h-BN [P63/mmc], Mg on B's site next to O on N's site, at the measured lattice, charge 0 by DFT-r2SCAN => Bader atomic charge at a single N site (distance to defect centre: 1.9 Å) -2.20 e, Bader atomic charge at a single N site (distance to defect centre: 2.0 Å) -2.20 e, Bader atomic charge at a single B site (distance to defect centre: 2.1 Å) 2.26 e, Bader atomic charge at a single B site (distance to defect centre: 2.2 Å) 2.26 e, average Bader charge of 2 B atoms 2.6 Å from the defect center 2.21 e, average Bader charge of 2 N atoms 2.7 Å from the defect center -2.22 e
amorphous In2O3, O atom (bonded to 3 In; 1.67 Å from the defect) at interstitial H (charge -1; as a hydroxyl; nearest metals In at 2.5 Å, In at 2.6 Å, In at 2.7 Å, In at 2.8 Å and In at 2.9 Å) by HSE06 on r2SCAN geometries (remark: such values missed their lab check; a learned potential made the glass; it may ionize in a larger cell; metals trap two of the electrons, and in HSE06 such forms are almost never as stable as charge +1; includes a lasting rearrangement of the glass) => oxygen-17 quadrupolar coupling C_Q 3.71 MHz
transition state of the gas-phase ligand exchange NiCp(NO) + AlCl3 → NiCl(NO) + AlCpCl2, step 1 of 2 on the singlet surface by ωB97X-D3(BJ) (remark: spin-contaminated) => imag. freq. (abs. value) 56 cm^-1, Ni···Al separation in the additional bonding contact between the reactants 2.76 angstrom, MBO(Ni–Al) for the additional bond between reactants 1 and 2 0.13, Hirshfeld group charge Q of the atoms originating from the first reactant 0.29 e, first-reactant net spin population, absolute value 0.01
Au atom dissolved interstitially in amorphous Si2N2O, average of the lowest-energy sites of the cells by DD-PBE0 on r2SCAN geometries (remark: not checked against measurements; a learned potential made the glass) => trap level E_t − E_v (+/-) 2.78 eV
rearranged form of amorphous InGaZnO4 with OH, recoil ejection of H from the surface, kick along the outward normal to the H atom, which has 1 H-O bond to the surface and is outermost, 1.16 nm² cell at 0 K by RPBE on r2SCAN geometries (remark: not checked against measurements; a learned potential made the glass) => unrelaxed removal energy of neutral H (all atoms fixed) 4.94 eV
monoclinic zirconia, Ba substitutional on Zr (Ba_Zr), net spin moment: 1 μB for charge -1, 0 μB for charge -2 by DD-r2SCAN (remark: one charge is never the lowest (negative U); such values missed their lab check) => classical (Franck-Condon) emission energy for radiative electron capture at charge -1 2.47 eV, vertical photoionisation energy for electron release from charge state -2 5.44 eV
reaction CHCC* → CH* + C2* on Al/Cu-terminated η2-CuAl(001) (axes b < c < a) by optB88-vdW//rev-vdW-DF2 (remark: the same calculation in rev-vdW-DF2 missed its lab check; the surface itself rearranges; a much lower path may exist) => E_TS − E_IS, with the adsorbed reactant as initial state 1.95 eV
amorphous indium-gallium oxide (2:1 In:Ga), Ga atom (with a share of the trapped electrons; neighbours O at 1.90, 1.91, 2.07 and 2.12 Å; nearest metal Ga at 2.60 Å; 1.85 Å from the defect) at an O vacancy holding one H (charge -1; as H on metal; the missing O was bonded to 1 In and 2 Ga; nearest metals Ga at 1.8 Å, Ga at 2.0 Å, In at 2.4 Å, Ga at 2.8 Å and In at 3.1 Å) by DFT-r2SCAN (remark: such values missed their lab check; a learned potential made the glass; it may ionize in a larger cell; metals trap two of the electrons, and in HSE06 such forms are almost never as stable as charge +1) => ⁷¹Ga QCC (C_Q) -21.1 MHz, quadrupolar asymmetry parameter η_Q 0.37
β-silicon nitride, complex of a B substitutional on Si and a C substitutional on Si (B_Si–C_Si), spin-polarized, total moment 2 μB at charge state +1 and 1 μB at charge state 0, not the lowest-energy structure but a metastable one at charge state +1 by DD-r2SCAN => generalized coordinate change ΔQ, charge states +1/0 1.40 amu^½ Å, largest shift in atomic position between the relaxed +1 and 0 charge states 0.21 angstrom
cubic PtAl2 (platinum dialuminide) [Fm-3m], solute Zr atoms, chemical-potential range limited by precipitation of the pure elements or by vacancies forming spontaneously, without other compounds as competing phases by optB86b-vdW on r2SCAN geometries (remark: the same calculation in r2SCAN missed its lab check) => equilibrium activation energy Q for diffusion via Al vacancies in the Pt-rich limit, measured from its lowest-energy site 1.77 eV, Al-rich equilibrium activation enthalpy of diffusion via V_Al, with its most stable site as the zero of energy 3.10 eV
interstitial H near the a-Al2O3/a-Si3N4 interface, within amorphous Si3N4, 3.8 Å off interface 2, attached to 1 N in charge state q = +1, to 1 Si in charge state q = -1 by DFT-r2SCAN (remark: one site in one model; not converged with the cell's size; its depth differs with its charge; the same calculation in HSE06 missed its lab check) => E_t − E_v (+1/-1), a-Si3N4 1.32 eV
fluorinated monoclinic HfO2(001), with 7.6 bridging F per nm², surface Hf atom (bonded to 4 O and 2 F, and to O of the adsorbate; 1.0 Å below the adsorbate-free surface's top heavy atom) beside reacted hexafluoroacetylacetone (enol) (split into C5HF6O2 (on Hf) and H (on O)), coverage 0.95 per nm² by r2SCAN+rVV10 (remark: one of several forms of this termination; the surface is metastable, as it has a lower form; other products may be lower) => Hf-O bond length (min) 1.94 angstrom, longest Hf–O bond 2.31 angstrom, Hf-F bond length (min) 2.10 angstrom, longest Hf–F bond 2.17 angstrom, d(Hf–O_ads) 2.16 angstrom
the reaction acac* → CH3C(O)CC(CH3)O* + H* on Co/Si-terminated CoSi2(110), acac: acetylacetonate by harmonic transition-state theory on rev-vdW-DF2 (remark: this method missed its lab check on barriers) => log₁₀ of the forward rate constant k_f (s⁻¹) at 200 °C 8.0, log₁₀ of the forward rate constant k_f (s⁻¹) at 300 °C 9.1, log₁₀ of the forward rate constant k_f (s⁻¹) at 400 °C 9.8
gaseous ZnH(tBu), name: (tert-butyl)hydridozinc by binary-encounter-Bethe (BEB) theory on G0W0 levels//ωB97X-D3(BJ) (remark: not checked against measurements) => 70 eV total electron ionisation (EI) cross-section 15.3 Å², 100 eV total electron ionisation (EI) cross-section 15.0 Å², 200 eV total electron ionisation (EI) cross-section 12.3 Å², 500 eV total electron ionisation (EI) cross-section 7.54 Å², 1000 eV total electron ionisation (EI) cross-section 4.71 Å²
Ru (ruthenium) [P63/mmc], ordered Ti-for-Ru substitution (1 per 16 Ru sites), Ru15Ti (P-6m2), uncharged cell, stretched in the [0001] direction with all other strains free to relax by DFT-PBEsol => true tensile stress at 1% strain 5.43 GPa, true tensile stress at 2.5% strain 12.9 GPa, true tensile stress at 5% strain 23.7 GPa, true tensile stress at 7.5% strain 32.5 GPa, true tensile stress at 10% strain 38.0 GPa, true tensile stress at 11.2% strain 39.0 GPa
Y on Hf's site near the interface of monoclinic HfO2(001) on amorphous SiO2, d = 0.9 Å from interface 2 into the monoclinic HfO2 layer, site with 7 O nearest neighbours by DFT-r2SCAN (remark: one site in one model; a metastable level in HSE06; involves a charge at which the stack's own anions bond to each other; the same calculation in HSE06 missed its lab check) => E_t − E_V (+1/0, m-HfO2) 0.55 eV
bare amorphous Al2O3, surface O atom (bonded to 3 Al; 1.3 Å below the adsorbate-free surface's top heavy atom) beside intact adsorbed acetic acid, coverage 0.90 per nm² by r2SCAN on r2SCAN+rVV10 geometries (remark: one small patch, and a learned potential made the glass; at best metastable, as a reacted form is lower) => O Bader charge (ground state) -1.64 e, q_Bader(O) with the core hole (hole charge included) -0.92 e
bare In0.5Ga0.5As(110), O atom (bonded to H and O, and to Ga of the surface) of intact adsorbed H2O2, coverage 0.69 per nm² by r2SCAN ΔSCF on r2SCAN+rVV10 geometries (remark: its lab check passed, but had no case like this; the alloy is an ordered stand-in; at best metastable, as a reacted form is lower; less sure, as electrons probably drifted into a level that the hole pulls down) => O 1s core ionization energy (relative to the vacuum level of the surface with no adsorbate, calibrated using one experimental peak) 538.64 eV
gas-phase oxidative addition of Si2H6 to RuH2(PF3)3 to form RuH2(SiH3)2(PF3)3 by r2SCAN-D4//ωB97X-D3(BJ) (remark: the same calculation in ωB97M-V missed its lab check on transition metals' reaction enthalpies; an atom bridges the metal and another atom in the product; the path may end in a higher isomer of the product) => heat of reaction ΔH at 298 K -147.3 kJ mol⁻¹
GaN(10-10) with one OH on each top Ga and one H on each top N, with adsorbed CH4, not dissociated, surface concentration 1.01E14 cm-2 by r2SCAN+rVV10 => Bader net charge on the adsorbed molecule or its fragments 0.00 e, adsorption-induced vacuum level shift -0.05 eV
ZnO (zinc oxide), vanadium substitutional on Zn, minimum-energy configuration at every charge state by DD-r2SCAN (remark: not checked against measurements) => trap level E_t − E_v (2+/+) 1.53 eV, pressure coefficient of ε(+2/+1) − E_V -21 meV/GPa, pressure coefficient of the (+2/+1) transition level relative to the conduction band, as depth below the CBM 36 meV/GPa
reaction Ir(MeCp)(chd)* → Ir(chd)* + (MeCp)* on Ir(111) precovered with 5.6 NH per nm², 1.61 nm² cell, chd: 1,3-cyclohexadiene by harmonic transition-state theory on RPBE//rev-vdW-DF2 (remark: the layer has a lower arrangement that the search missed; the search may have missed a lower arrangement of the layer; DFT didn't follow the whole path; may be too fast, as any rise to the separated fragments isn't counted) => base-10 logarithm of the reaction probability per incident gas molecule at 300 °C, if not blocked by the layer -26.7
V2AlC [P63/mmc], Sn migration by the vacancy mechanism, on Al's site, paired with a vacancy of Al by PBEsol on r2SCAN geometries (remark: the same calculation in r2SCAN missed its lab check; diffusion in real samples may be far faster) => activation energy for diffusion including the vacancy formation energy relative to bulk aluminum 3.42 eV
amorphous indium-zinc oxide (1:2 In:Zn), In atom (bonded to 6 O; 2.20 Å from the defect) at an O vacancy (charge +2; the missing O was bonded to 2 In and 2 Zn; nearest metals In at 2.2 Å, Zn at 2.2 Å, In at 2.3 Å, Zn at 2.8 Å and Zn at 3.4 Å) by LAK on r2SCAN geometries (remark: such values missed their lab check, which had only other elements; a learned potential made the glass) => C_Q(¹¹⁵In) 165 MHz
gas-phase reaction between In(CH3)3 and atomic F yielding In(CH2)(CH3)2 and HF by abstraction by ωB97M-V//ωB97X-D3(BJ) => Eckart tunneling correction factor for the highest transition state at 100 °C 1, Eckart tunneling correction factor for the highest transition state at 200 °C 1, Eckart tunneling correction factor for the highest transition state at 300 °C 1, Eckart tunneling correction factor for the highest transition state at 400 °C 1
β-ZrF4(-111), ligand transfer F* + Al(CH3)3 → CH3* + AlF(CH3)2, which hands CH3 to a top Zr atom (originally bonded to 6 F), 1.80 nm² cell by ωB97M-V//r2SCAN+rVV10 (remark: not checked against measurements) => energy of the lowest-energy bound state located relative to the separated reactants -1.64 eV, reaction energy from the strongest-bound state located to the separated products 1.97 eV
O vacancy with added N near the amorphous HfO2/amorphous In2O3 interface, a-HfO2 side of interface 1, d = 5.4 Å by HISS (remark: one site in one model; the passivant doesn't stay bonded at the defect; the defect moves or rebonds away from this site; a nearby site is lower; a lower state of another sort isn't counted; includes a wider rearrangement of the stack; an unsure charge correction; the same calculation in HSE06 missed its lab check) => E_t − E_v (+5/+4), a-In2O3 1.97 eV
rhombohedral lanthanum aluminate, complex of a Ca substitutional on La and a Si substitutional on Al (Ca_La–Si_Al), charge 0, C1 symmetry, atom: the defect's Si, with 6 O as neighbours by DFT-r2SCAN => single-atom spring constant k_max along the stiffest direction with all other atoms clamped 24.7 eV/Å², middle eigenvalue of the on-site force-constant matrix with all other atoms held fixed 24.4 eV/Å², minimum principal value of the onsite force-constant tensor Φ_ii (all other atoms clamped) 23.2 eV/Å²
Si3H8* → SiH3SiH2* + SiH3* on NbSi2(10-12) with Si termination and a CH3 precoverage of 7.8 per nm², surface cell area 1.53 nm² by RPBE//rev-vdW-DF2 (remark: the saddle has no imaginary mode on a rigid slab; the surface itself rearranges; the layer rearranges into a higher form than its reference, and a lower one may exist; may include a further rebuilding of the surface; further bonds break past the saddle) => transition-state energy referenced to the vapour-phase reactant 2.24 eV
gaseous IrFCl2, name: dichlorofluoroiridium by binary-encounter-Bethe (BEB) theory on G0W0 levels//ωB97X-D3(BJ) (remark: not checked against measurements) => Maxwellian EII rate coefficient at kT_e = 2 eV 2.8e-16 m³/s, Maxwellian EII rate coefficient at kT_e = 3 eV 2.5e-15 m³/s, Maxwellian EII rate coefficient at kT_e = 5 eV 1.7e-14 m³/s, Maxwellian EII rate coefficient at kT_e = 10 eV 9.1e-14 m³/s
beta-silicon carbide, complex of a C-on-Si antisite defect and a N substitutional on C (C_Si–N_C), 3C polytype, charge 0, spin 1/2, about C3v symmetry, nucleus: C with 1 C at 1.56 Å and 3 Si at 1.91 to 1.94 Å, 1.56 Å from the atom with the most spin, mean of 3 alike by PBEsol on HSE06 geometries => isotropic ¹³C hyperfine coupling constant -3.27 MHz, dipolar part of the ¹³C hyperfine interaction, (A∥ − A_iso)/2 1.15 MHz, spin-up minus spin-down electron count in the atom's Voronoi cell 0.016 electrons
gas-phase dissociation VPhCl3 → VPhCl2 + Cl by r2SCAN-D4//ωB97X-D3(BJ) (remark: not checked against measurements) => bond dissociation energy D_0 3.75 eV